First-principles data

[vdW-DF3-opt2] PdN2O6, two-dimensional crystal (remark: doubtful: it relaxed to a cell whose proportions differ from the given one's by over 8%): ionisation energy = 7.20 eV
[r2SCAN] Sr2CdTeO6 (space group C2/m), (010) surface, 5.7 Å film: ionisation energy = 5.98 eV
[PBEsol] In3GaN2As2 (space group Cm), (010)-oriented surface, 7.7 Å film: ionisation energy = 5.06 eV
[r2SCAN] Pb2SnSSe2 (space group Imm2), (100)-oriented surface, 4.2 Å film: ionisation energy = 4.87 eV
[r2SCAN] Hg3ZnSe4 (mercury zinc selenide) (space group I-42m), (100)-oriented surface, 15.0 Å film: ionisation energy = 6.19 eV
[r2SCAN] K2BaCd2Te4 (potassium barium cadmium telluride) (space group C2/m), (010)-oriented surface, 9.2 Å film: ionisation energy = 3.99 eV
[PBEsol] AgTl2CrCl6 (silver thallium chromium chloride) (space group C2/m), (010)-oriented surface, 6.9 Å film: ionisation energy = 6.09 eV
[r2SCAN] Cs3GaF6 (cesium gallium fluoride) (space group R-3), (11-20)-oriented surface, 10.1 Å film (remark: doubtful: the cells may differ in a second way, such as a distortion that only some of them made, so their differences needn't come from the stated change): ionisation energy = 7.58 eV
[N12] copper indium disulfide (space group Pnma), (100)-oriented surface, 12.8 Å film: ionisation energy = 5.68 eV [expt.: CuInS2 (I-42d): ionisation energy = 5.05 eV]
[PBEsol] SrAu2SiSe4 (space group I222), (010)-oriented surface, 11.6 Å film: ionisation energy = 5.03 eV
[HSE06] Sc3AuO6 (scandium gold oxide) (space group P-1), (100)-oriented surface, 6.4 Å film: ionisation energy = 6.87 eV
[r²SCAN+rVV10] Al4PAs3 (space group P3m1), (11-20)-oriented surface, 9.9 Å film: ionisation energy = 5.79 eV
[PBEsol] Hg2SeTe (space group Pmn21), (100) surface, 13.4 Å film: ionisation energy = 5.01 eV
[LDA] Sr2AsI, (11-20)-cut slab, about 9 Å thick (on the ordered crystal's own axes): ionisation energy = 3.71 eV
[PBEsol] dibismuth tritelluride, two-dimensional crystal: ionisation energy = 5.26 eV
[PBEsol] In2Ga4Te3S3, two-dimensional crystal (remark: doubtful): ionisation energy = 5.49 eV
[rVV10] SnPtO4 (tin platinum oxide) (space group C2/m), two-dimensional crystal, 1 layer: ionisation energy = 7.51 eV
[MS1] calcium metastannate, (110)-cut slab, about 12 Å thick (on the ordered crystal's own axes), with Pb for the outermost Ca: ionisation energy = 5.95 eV
[HSE06] Mo2RuTe4 (molybdenum ruthenium telluride) (space group P-1), (010)-oriented surface, 13.9 Å film: ionisation energy = 5.01 eV
[r²SCAN+rVV10] La2NiPtO6 (space group P21/c), (010) surface, 5.7 Å film: ionisation energy = 5.24 eV
[HSE12] terbium orthotantalate (space group C2/c), (010)-oriented surface, 5.5 Å film: ionisation energy = 8.42 eV
[TASK] NaLiBe2As2 (space group P-3m1), (11-20) surface, 3.8 Å film: ionisation energy = 4.01 eV
[MS1] HgPbO3 (space group R-3), (11-20) surface, 5.8 Å film: ionisation energy = 7.00 eV
[HSE06] trizirconium tetranitride (space group R-3m), (11-20)-oriented surface, 3.4 Å film: ionisation energy = 4.71 eV